DFT results

1. YMnGeO5 (space group P-1), Al_Ge center, 1/4 substitution: HSE06 hybrid DFT lattice parameter a 5.430 Å, cell parameter along the b axis 5.608 Å, cell parameter along the c axis 6.869 Å, average of the 4 shortest interatomic distances from the doping site 1.761 Å, change in cell volume per atom -2.038 %
2. Nb15Rh (space group Pm-3m), Zr_Nb center (site 4 of 4), 1/30 substitution: r2SCAN meta-GGA substitution energy 0.34 eV
3. InGaPSb (space group P3m1), (11-20) surface, 6.3 Å film: r2SCAN meta-GGA E_surf 0.34 J/m2
4. Ta4C2SeS3 (space group Pm): r2SCAN meta-GGA average DOS within approximately ±0.4 eV of the Fermi level 0.238 states/eV per atom
5. SrHN (space group Pnma), (110) surface, 10.4 Å film: r2SCAN meta-GGA E_surf 0.57 J/m2
6. Ag2SeO4 (silver selenate) (space group Fddd), Zn_Ag center, 1/8 substitution: r2SCAN meta-GGA (remark: doubtful: the result may have an error that comes from the set-up or the analysis) average of the 6 shortest interatomic distances from the doping site 2.276 Å
7. ordered HfS1.5Se0.5, 2D form: HSE06 hybrid DFT ionization energy 6.71 eV
8. Ruddlesden-Popper Ba2ZrO4 (space group I4/mmm), In_Zr center, 1/5 substitution: HSE06 hybrid DFT substitution energy 8.42 eV
9. rhombohedral polonium, (0001) face, film 12.6 angstroms in thickness: DFT (PBEsol) workfunction 4.44 eV
10. K2NaCoN6O12 (space group Fm-3), Co_N^0 center, 44-atom supercell, referenced to the pure elements: r2SCAN meta-GGA defect formation energy 1.07 eV
11. RbFeS2 (space group C2/c), (001) face, film 9.5 angstroms in thickness: DFT (PBEsol) ionization energy 4.52 eV
12. Ga2Al3BSb5As (space group Cm): r2SCAN meta-GGA mean atomic volume 26.2 A^3/atom